Computed values

the reaction CH3OH* → CH3O* + H* on Ir(211) precovered with 1.6 hfac per nm², 1.82 nm² cell, hfac: hexafluoroacetylacetonate by rev-vdW-DF2 (remark: this method missed its lab check on clean surfaces' barriers; any barrier to entering the layer is left out) → transition-state energy relative to the gas-phase reactant -0.68 eV
rock-salt magnesium oxide, vacancy–Ti defect pair (V$_{\mathrm{Mg}}$–Ti$_{\mathrm{Mg}}$), charge +2, spin 1, about C2v symmetry, nucleus: O with 6 Mg at 2.07 to 2.13 Å, 2.96 Å from the atom with the most spin, mean of 2 alike by PBEsol on HSE06 geometries (remark: HSE06, which gave the structure, may spread the hole too far) → ¹⁷O hyperfine coupling (A$_{xx}$ + A$_{yy}$ + A$_{zz}$)/3 -0.26 MHz, electron–nuclear dipolar coupling constant T for ¹⁷O (A∥ = A$_{iso}$ + 2T) -2.55 MHz, C$_Q$(¹⁷O) -0.52 MHz, ∫(ρ↑ − ρ↓) dV over the atom's Voronoi cell 0.033 electrons
4H-silicon carbide (space group P6$_3$mc), N–Ti defect pair (N$_{\mathrm{i}}$–Ti$_{\mathrm{Si}}$), 4H polytype, charge +2, spin 1/2, on the quasi-cubic site of Si, about Cs symmetry, nucleus: Si with 4 C at 1.84 to 1.90 Å, 2.69 Å from the atom with the most spin, mean of 2 alike by PBEsol on HSE06 geometries → ∫(ρ↑ − ρ↓) dV over the atom's Voronoi cell 0.058 electrons
O vacancy holding one H in amorphous Sn-Zn oxide (Sn:Zn = 1:1), two H–Sn bonds (1.79 Å, 2.33 Å), first O neighbour of H at 2.81 Å, defect in the +1 charge state by r²SCAN (remark: a learned potential made the glass; this method's wavenumbers just missed their lab check) → top harmonic frequency among the H vibrations 1559 cm⁻¹, Bader charge of H -0.45 e
surface reaction SiHCl$_3$* → SiHCl$_2$* + Cl* on CsCl-type RuSi (110), Ru/Si-terminated, carrying 7.2 Cl per nm² beforehand, periodic surface cell of 0.97 square nanometres by harmonic transition-state theory on RPBE//rev-vdW-DF2 (remark: the surface itself rearranges; the layer rearranges into a higher form than its reference, and a lower one may exist; DFT didn't follow the whole path; the reactant is unbound in this method, so this means little) → decadic logarithm of the forward rate coefficient in s⁻¹ at 200 °C -17.6, decadic logarithm of the forward rate coefficient in s⁻¹ at 300 °C -12.5, decadic logarithm of the forward rate coefficient in s⁻¹ at 400 °C -9.0
cubic CuBe (space group Pm-3m), under uniaxial tension along [110], all other stress components relaxed by RPBE (remark: not checked against measurements; in r2SCAN an instability sets in before the peak) → engineering tensile strain at peak stress 20 %
abstraction reaction of Al(CH$_3$CH(CH$_3$)O)(CH$_3$)$_2$ with NH$_2$ in the gas phase, yielding Al(CH$_3$CH(CH$_2$)O)(CH$_3$)$_2$ and NH$_3$ by ωB97X-D3(BJ) → first reactant's reacting C–H bond length 1.10 Å, C–H Mayer bond order in the first reactant (reacting bond) 0.97, Hirshfeld charge of Al in the first reactant 0.61 e, Hirshfeld charge q(C) at the first reactant's reaction site -0.12 e
the reaction Al(CH3)2Cl* + ZrBr4* → Al(CH3)2BrCl* + ZrBr3* on Al-terminated D023-ZrAl3(110) by RPBE//rev-vdW-DF2 (remark: this method puts whole depositions too far uphill) → energy of reaction with all species adsorbed separately 0.43 eV